Calculated properties

compound; system; theory; remark; result
pristine Ir(111); "band of the in-plane vibration of H bonded to three Ir (mixed with the wag of SiH2 bonded to three Ir; the higher in wavenumber of 2 such; one mode per cell) at the reacting site before the step SiH3* → SiH2* + H* (earlier: SiH4 dissociates at its bond to H), 1.0 nm² per periodic cell"; r2SCAN+rVV10; "not checked against measurements; one H had left the Si atom beforehand, which the equation doesn't show"; IR intensity per cell with the field normal to the surface 0.2 km/mol
clean Si(001)-(2×1) surface; band of the antisymmetric deformation of GeH3 bonded to Ge (2 modes per cell) at the reacting site after the step GeH4(g) → GeH3* + H* (at neighbouring atoms of two dimers in one row (bare Si and bare Ge)), 2.4 nm² per periodic cell; r2SCAN+rVV10; "not checked against measurements; the product may have lower forms"; IR intensity per cell with the field normal to the surface 0.9 km/mol
α-cristobalite SiO2(101) surface with 4.9 single silanol groups per nm²; band of the symmetric C-H stretch of CH2 bonded to C and Zn (one mode per cell) at the reacting site after the step O-SiMe3* + ZnEt2 → O-ZnEt* + SiMe3Et (earlier: SiMe3(NMe2) binds at O-H and loses NMe2 as HNMe2), 1.6 nm² per periodic cell; DFT-PBEsol; "not checked against measurements; the product may have lower forms"; IR intensity per cell with the field normal to the surface 2.4 km/mol
amorphous InGaZnO4 with a surface OH density of 6.9 nm⁻²; band of the symmetric C-H stretch of CH3 bonded to Si (2 modes per cell) at the reacting site before the step O-H* + O-SiMe2(NMe2)* → (O)2SiMe2* + HNMe2 (earlier: SiMe2(NMe2)2 binds at O-H and loses NMe2 as HNMe2), 1.2 nm² per periodic cell; DFT-PBEsol; "not checked against measurements; one small patch, and a learned potential made the glass; rough, from few k-points"; sum of the two in-plane components of the infrared intensity per cell 25 km/mol
bare Mo(110); "band of the antisymmetric deformation of CH3 bonded to N (the higher in wavenumber of 2 such; 2 modes per cell) at the reacting site before the step NMe2* → MeN=CH2* + H* (earlier: NMe2 is adsorbed alone), 1.1 nm² cell"; DFT-PBEsol; not checked against measurements; IR intensity per cell with the field normal to the surface 9.3 km/mol
2×1-reconstructed (100) face of germanium with one hydrogen atom chemisorbed on every dimer atom; "band of the C-C stretch of CH3 bonded to C (mixed with the rock of CH3 bonded to C; N-C stretch of CH2 bonded to C and N; the lower in wavenumber of 2 such; 3 modes per cell) at the reacting site after the step Ge-H* + Hf(NEtMe)4 → Ge-Hf(NEtMe)3* + HNEtMe, 1.3 nm² per periodic cell"; DFT-PBEsol; "not checked against measurements; the product may have lower forms"; IR intensity per cell with the field normal to the surface 7.7 km/mol
aminated monoclinic HfO2(001), with 3.8 bridging NH2 and 3.8 bridging OH per nm²; band of the scissor of NH2 bonded to two Hf (2 modes per cell) at the reacting site before the step N-H* + MoO2Cl2 → N-MoO2Cl* + HCl, 1.1 nm² cell; DFT-PBEsol; not checked against measurements; IR intensity per cell with the field normal to the surface 45 km/mol
β-Si3N4(0001) with 6.0 NH2/nm² and 6.0 NH/nm²; "band of the rock of CH3 bonded to C (mixed with the twist of CH2 bonded to C and Si; one mode per cell) at the reacting site after the step N-H* + Si(nPr)(OMe)3 → N-Si(nPr)(OMe)2* + MeOH, 1.5 nm² per periodic cell"; rev-vdW-DF2; "not checked against measurements; the product may have lower forms"; IR intensity per cell with the field normal to the surface 13 km/mol
hydroxylated hexagonal La2O3(0001) surface with 10.0 OH/nm²; "band of the bend of OH bonded to Hf and La (mixed with the bend of OH bonded to three La; one mode per cell) at the reacting site after the step O-HfCl3* + H2O → O-HfCl2(OH)* + HCl (earlier: HfCl4 binds at O-H and loses Cl as HCl), 1.2 nm² per periodic cell"; DFT-PBEsol; "not checked against measurements; one of several forms of this termination; the product may have lower forms; less sure, as it couples to atoms that were held; rough, from few k-points"; sum of the two in-plane components of the infrared intensity per cell 270 km/mol
O/Ru(0001) at θ = 1/4 ML, hcp hollow sites, (2×2); band of the skeletal bend at N bonded to two C, Hf and Ru (one mode per cell) at the reacting site after the step Hf(NMe2)4 → Hf(NMe2)3* + NMe2*, 1.0 nm² per periodic cell; r2SCAN+rVV10; "not checked against measurements; the product may have lower forms"; IR intensity per cell with the field normal to the surface 1.6 km/mol
AlN(0001) with NH2 and NH3 coadsorbed in a 3:1 ratio and occupying all top-layer Al sites; "band of the wag of NH2 bonded to Al (mixed with the torsion of NH2 bonded to Al; the 3rd highest in wavenumber of 4 such; 3 modes per cell), 1.0 nm² per periodic cell"; DFT-PBEsol; "not checked against measurements; the slab has an unscreened polarization field"; IR intensity per cell with the field normal to the surface 2.8 km/mol
pristine Rh(111); band of the antisymmetric deformation of CH3 bonded to In (4 modes per cell) at the reacting site after the step InMe3 → InMe2* + Me*, 1.0 nm² per periodic cell; DFT-PBEsol; "not checked against measurements; the product may have lower forms"; IR intensity per cell with the field normal to the surface 0.2 km/mol
hydroxylated α-Al2O3(0001) slab bearing 15.3 bridging OH per square nanometer of surface; band of the O-H stretch of OH bonded to Hf (3 modes per cell) at the reacting site before the step O-H* + O-Hf(OH)3* → (O)2Hf(OH)2* + H2O (earlier: HfCl4 binds at O-H and loses Cl as HCl, then H2O replaces the grafted group's Cl with OH, releasing HCl (three times)), 1.4 nm² per periodic cell; DFT-PBEsol; not checked against measurements; IR intensity per cell with the field normal to the surface 56 km/mol